Computed values

HSE06 gives BaSrPd2P2 [P-3m1] an average volume per atom of 23.1 Å^3/atom.
r2SCAN predicts that D022 TiAl3 has a mass per unit volume of 3.417 g/cm³, a mean NN distance of 2.706 Å, a lattice parameter a of 3.826 Å, a c lattice constant of 8.552 Å and an average distance from the Ti site to its 12 nearest neighbors of 2.814 Å. In experiments on TiAl3 (I4/mmm), the density is 3.3 g/cm³ and a = 3.85, c = 8.6 Å (TiAl3 type (DO22)).
HSE12 gives ordered Si0.5Ge2.5N4 [Cc] an average volume per atom of 11.9 Å^3/atom.
HSE06 predicts that WPt3Cu2 [P4/mmm] has a computed energy band gap of 0.00 eV.